- 1T-platinum(IV) selenide (P-3m1): PBE+D3(BJ) lowest optical-branch frequency at the BZ center (negative for an imaginary mode) 159.1 1/cm